Compound	Space group	Functional	Result
Sn5As4P	I4/mmm	r²SCAN	heat of formation -0.04 eV atom⁻¹
Pd6AuAl intermetallic	P4/mmm	r²SCAN	average volume per atom 15.0 Å³ per atom
Mg3ZrCo8 intermetallic	P3m1	r²SCAN	μ_0M_s 0.87 T; spin polarization at E_F -55 %
yttrium rhodium iridium boride (YRhIr2B2)	Cmmm	r²SCAN	DOS at the Fermi level 0.32 per eV per atom
cesium copper tin bromide (Cs3Cu2SnBr9)	P-3m1	r2SCAN+rVV10	Drude plasma frequency 1.64 eV; Fermi velocity v_F (rms) 3.37 ×10⁵ m/s; product of resistivity and mean free path 70.1 ×10⁻¹⁶ Ω m²; smallest principal plasma frequency 1.34 eV; largest principal plasma frequency 1.77 eV; resistivity × MFP along the best axis 63.5 ×10⁻¹⁶ Ω m²
Ti5NbFe6 intermetallic	Immm	r²SCAN	nearest-neighbour Ti–Fe distance 2.59 Å; nearest-neighbour Nb–Fe distance 2.61 Å
Ti5Co4Ir intermetallic	P4/mmm	r²SCAN	logarithmic volume derivative of the magnetic moment 1.95; bulk modulus 176 GPa
cesium indium tungsten oxide (Cs2InW3O12)	R-3m	HSE06	theoretical VBM–CBM gap 0.00 eV